r2SCAN+rVV10 run on Sr3HfBi5 in P63/mcm finished: average volume per atom = 31.6 Å3/atom